Formula & Space group & System & Method & Result \\
\hline
YInSe3 & P21/m & (010) surface, 6.2 Å film & DFT-PBEsol & EA 3.61 eV \\
Cs2SnCl6 & P-3m1 & (10-10) surface, 12.5 Å film & hybrid DFT (HSE06) & ionization potential 7.24 eV \\
Ti2NbCN2 & I4/mmm & - & DFT (r2SCAN) & D(E) averaged from about 0.2 eV below to about 0.2 eV above EF 0.343 states/eV per atom \\
orthorhombic PtAuGa₂ & Pmc2₁ & - & optPBE-vdW & volume per atom 17.6 Å3/atom \\